Simulation summary

According to r2SCAN+U, Li4Co2OF7 (Pc) has an oxygen site moment of 0.38 μB.

At the r²SCAN level, Rh5Cu (Cm) shows a copper site moment of 0.11 μB.

According to r2SCAN+U, K2UBr2Cl4 (C2/m) has a uranium site moment of 1.87 μB.

According to r²SCAN, CuMn2Se4 (Fd-3m) has a copper site moment of -0.16 μB, a manganese site moment of 3.74 μB and a selenium site moment of -0.13 μB.

According to r²SCAN, V2MnCoIr2Ga2 (P-4m2) has a vanadium site moment of 0.90 μB, a manganese site moment of -3.19 μB and a cobalt site moment of 1.63 μB.

According to r²SCAN, CeEuV2O8 (I-4m2) has a cerium site moment of 0.58 μB and a europium site moment of 6.24 μB.

According to r2SCAN+rVV10, TlAm2I6 (P-31m) has an americium site moment of 6.36 μB and an iodine site moment of -0.04 μB.

According to r2SCAN+U, FeThF6 (I4/mmm) has an iron site moment of 3.47 μB.

According to r²SCAN, Zr3CoRu2 (P4/mmm) has a cobalt site moment of 1.57 μB and a ruthenium site moment of 0.05 μB.

At the r2SCAN+rVV10 level, Rb2Cu2MnTe4 (C2/m) shows a copper site moment of -0.04 μB and a manganese site moment of 3.97 μB.

According to r²SCAN, Fe9Ge (C2/m) has a germanium site moment of -0.11 μB.

At the r²SCAN level, Sc6PdGa3 (P21/m) shows a palladium site moment of 0.04 μB.